Computed values

Q: What does PET-OMat-S (machine-learned potential) give for CsRbNi2Cl6 (P-6m2)?
A: The isotropic shear modulus μ (Hill approximation) is 5.84 GPa, the isotropic Young's modulus in the Voigt–Reuss–Hill (VRH) scheme is 15.64 GPa, the Γ-point frequency of the computational cell's topmost phonon branch is 264.7 cm^-1, the RbNiCl₃–CsNiCl₃ mixing energy (P63/mmc endmembers as reference) is 2.073 meV per atom and the Hill-averaged Poisson ratio is 0.340.

Q: What does Stillinger-Weber (force field) give for Cd8Te3SSe4 (R3m)?
A: The isotropic shear modulus μ (Hill approximation) is 26.27 GPa, the isotropic Young's modulus in the Voigt–Reuss–Hill (VRH) scheme is 66.89 GPa, the c11 is 85.25 GPa, the c12 is 31.65 GPa, the c13 is 29.31 GPa and the c33 is 91.53 GPa.

Task: estimate the PET-OMat-S (machine-learned potential) result for Ca₄Ge₃SnSr₄ (Pm, monoclinic).
Answer: isotropic shear modulus μ (Hill approximation) 19.50 GPa, isotropic Young's modulus in the Voigt–Reuss–Hill (VRH) scheme 48.13 GPa, Γ-point frequency of the computational cell's topmost phonon branch 188.6 cm^-1, SrCaSn–SrCaGe mixing energy (Pnma endmembers as reference) 5.567 meV per atom, Hill-averaged Poisson ratio 0.234 and longitudinal wave velocity of the polycrystalline aggregate 3.921 km s⁻¹

Task: estimate the SevenNet-0 (machine-learned potential) result for ordered Sc₀.₇₅Al₀.₂₅N (Pm3̄m, cubic).
Answer: isotropic shear modulus μ (Hill approximation) 121.8 GPa, isotropic Young's modulus in the Voigt–Reuss–Hill (VRH) scheme 307.3 GPa, ScN–AlN mixing energy (Fm3̄m endmembers as reference) 87.56 meV per atom, Hill-averaged Poisson ratio 0.261, longitudinal wave velocity of the polycrystalline aggregate 9.492 km s⁻¹ and isotropic aggregate VS 5.395 km s⁻¹

Task: estimate the MACE-MPA-0+D3(BJ) (machine-learned potential) result for AlCu₂GaO₄ (Pnnm, orthorhombic).
Answer: isotropic shear modulus μ (Hill approximation) 62.90 GPa, isotropic Young's modulus in the Voigt–Reuss–Hill (VRH) scheme 166.9 GPa, Γ-point frequency of the computational cell's topmost phonon branch 731.4 cm^-1, Hill-averaged Poisson ratio 0.327, longitudinal wave velocity of the polycrystalline aggregate 6.589 km s⁻¹ and isotropic aggregate VS 3.343 km s⁻¹

Task: estimate the PBE+D3(BJ) result for BrClN₂Ti₂ (Pmm2, orthorhombic).
Answer: isotropic shear modulus μ (Hill approximation) 34.46 GPa and isotropic Young's modulus in the Voigt–Reuss–Hill (VRH) scheme 82.92 GPa

Q: What does SevenNet-l3i5 (machine-learned potential) give for GeNa₄O₂S₄Si (Cm, monoclinic)?
A: The isotropic shear modulus μ (Hill approximation) is 13.62 GPa, the isotropic Young's modulus in the Voigt–Reuss–Hill (VRH) scheme is 35.31 GPa, the Γ-point frequency of the computational cell's topmost phonon branch is 752.9 cm^-1, the Na₄SiGeO₆–Na₄SiGeS₆ mixing energy (Cm endmembers as reference) is -30.38 meV per atom, the Hill-averaged Poisson ratio is 0.297 and the longitudinal wave velocity of the polycrystalline aggregate is 4.528 km s⁻¹.

Q: What does MACE-MPA-0+D3(BJ) (machine-learned potential) give for ordered GaS₀.₅Se₀.₅ (P6̄m2, hexagonal)?
A: The isotropic shear modulus μ (Hill approximation) is 21.52 GPa, the isotropic Young's modulus in the Voigt–Reuss–Hill (VRH) scheme is 54.33 GPa, the c11 is 105.7 GPa, the c12 is 33.04 GPa, the c13 is 14.26 GPa and the c33 is 44.90 GPa.